Computed values

Cd$_{3}$HgSe$_{6}$Zn$_{2}$ (space group P1, no. 1) | Stillinger-Weber (force field) | G$_{VRH}$ 27.72 GPa | Young's modulus (Voigt–Reuss–Hill average) 71.54 GPa | highest Γ-point phonon frequency of the simulation cell 309.7 cm-1 | alloy formation enthalpy from the Imm2 parent compounds Cd$_{2}$ZnSe$_{3}$ and Hg$_{2}$ZnSe$_{3}$ 0.089 meV per atom | Poisson's ratio ν$_{H}$ in the Hill approximation 0.290 | longitudinal acoustic velocity (polycrystalline average) 3.929 km s⁻¹
PbSi$_{7}$ (space group R3, no. 146) | PET-OMAD-S (machine-learned potential) | G$_{VRH}$ 42.11 GPa | Young's modulus (Voigt–Reuss–Hill average) 104.1 GPa | C$_{11}$ 114.1 GPa | C$_{12}$ 33.45 GPa | C$_{13}$ 40.65 GPa | C$_{33}$ 139.1 GPa
AsC$_{2}$GaW$_{4}$ (space group P$\bar{6}$m2, no. 187) | PET-OMAD-S (machine-learned potential) (remark: doubtful: the cell is unstable against strain in DFT) | G$_{VRH}$ 77.11 GPa | Young's modulus (Voigt–Reuss–Hill average) 206.6 GPa | C$_{11}$ 302.3 GPa | C$_{12}$ 138.2 GPa | C$_{13}$ 189.8 GPa | C$_{33}$ 295.9 GPa
BrCl$_{3}$Se$_{2}$Sr$_{4}$ (space group Cm, no. 8) | PET-MAD-S 1.6 (machine-learned potential) | G$_{VRH}$ 11.34 GPa | Young's modulus (Voigt–Reuss–Hill average) 28.27 GPa | Poisson's ratio ν$_{H}$ in the Hill approximation 0.246 | longitudinal acoustic velocity (polycrystalline average) 3.050 km s⁻¹ | polycrystalline transverse sound velocity 1.770 km s⁻¹ | θ$_{D}$ from the mean sound velocity 184.4 K
Fe$_{3}$PbSn$_{2}$ (space group P6/mmm, no. 191) | MACE-MPA-0 (machine-learned potential) (remark: not the ground state) | G$_{VRH}$ 50.46 GPa | Young's modulus (Voigt–Reuss–Hill average) 130.0 GPa | C$_{11}$ 167.5 GPa | C$_{12}$ 85.01 GPa | C$_{13}$ 50.77 GPa | C$_{33}$ 210.5 GPa
Ag$_{2}$BaCd$_{4}$SrZn$_{2}$ (space group Amm2, no. 38) | MACE-MPA-0 (machine-learned potential) | G$_{VRH}$ 13.44 GPa | Young's modulus (Voigt–Reuss–Hill average) 35.69 GPa | highest Γ-point phonon frequency of the simulation cell 144.6 cm-1 | alloy formation enthalpy from the I4mm parent compounds BaCd$_{2}$AgZn and SrCd$_{2}$AgZn 1.732 meV per atom | Poisson's ratio ν$_{H}$ in the Hill approximation 0.328 | longitudinal acoustic velocity (polycrystalline average) 2.822 km s⁻¹
Mo$_{3}$O$_{12}$W (space group P1, no. 1) | DFT (r2SCAN) | G$_{VRH}$ 40.26 GPa | Young's modulus (Voigt–Reuss–Hill average) 89.92 GPa | highest Γ-point phonon frequency of the simulation cell 1038 cm-1 | alloy formation enthalpy from the P21/c parent compounds WO$_{3}$ and MoO$_{3}$ 2.807 meV per atom | Poisson's ratio ν$_{H}$ in the Hill approximation 0.117 | longitudinal acoustic velocity (polycrystalline average) 4.218 km s⁻¹
TaV5C3 (space group R3) | DFT-PBEsol | G$_{VRH}$ 117.8 GPa | Young's modulus (Voigt–Reuss–Hill average) 303.2 GPa | C$_{11}$ 465.0 GPa | C$_{12}$ 140.2 GPa | C$_{13}$ 116.0 GPa | C$_{33}$ 465.1 GPa
Ca$_{3}$SeTe$_{2}$ (space group P$\bar{3}$m1, no. 164) | MACE-MPA-0 (machine-learned potential) | G$_{VRH}$ 26.61 GPa | Young's modulus (Voigt–Reuss–Hill average) 64.89 GPa | C$_{11}$ 72.95 GPa | C$_{12}$ 20.78 GPa | C$_{13}$ 23.15 GPa | C$_{33}$ 66.49 GPa
BaCaOS (space group P6$_{3}$mc, no. 186) | PBEsol+D3(BJ) | G$_{VRH}$ 18.58 GPa | Young's modulus (Voigt–Reuss–Hill average) 50.37 GPa | C$_{11}$ 82.43 GPa | C$_{12}$ 47.12 GPa | C$_{13}$ 49.69 GPa
Co4Si3Ge5 (space group P-43m) | PET-OMAD-S (machine-learned potential) | G$_{VRH}$ 57.36 GPa | Young's modulus (Voigt–Reuss–Hill average) 153.3 GPa | highest Γ-point phonon frequency of the simulation cell 318.7 cm-1 | alloy formation enthalpy from the Fm$\bar{3}$m parent compounds CoSi$_{2}$ and CoGe$_{2}$ 27.75 meV per atom | Poisson's ratio ν$_{H}$ in the Hill approximation 0.336 | longitudinal acoustic velocity (polycrystalline average) 5.801 km s⁻¹
Cd4HgSe5 (space group I-4) | Stillinger-Weber (force field) | G$_{VRH}$ 28.42 GPa | Young's modulus (Voigt–Reuss–Hill average) 72.37 GPa | C$_{11}$ 87.10 GPa | C$_{12}$ 34.35 GPa | C$_{13}$ 37.97 GPa | C$_{33}$ 83.52 GPa